## GaN (gallium mononitride) (P6_3mc, no. 186), diffusion of Ga-site Si via Ga vacancies, wurtzite, -2 charge state
HSE06 results
migration barrier (within the (0 0 1) plane): 3.58 eV
top of the highest hop in which the guest moves: 3.58 eV

## Fe3(PO4)2·8H2O (C2/m), (20-1) surface, ending in 2 H over 2 O, 2 H, 2 O and P
r2SCAN+U+rVV10 results
empty surface states below conduction bottom: 0.13 eV
tensile surface stress averaged over directions: 0.7 N/m